Simulation summary

At the DFT-HSE06 level, the Re_Ge defect in Hf3Ge2 (P4/mbm, No. 127) (1 in every 12 substituted) shows a ΔE_sub of 2.39 eV.
According to DFT-PBEsol, NiGa2Al (Cmcm, No. 63) (remark: without LO-TO splitting) has a top zone-centre optical mode of 291 cm^-1.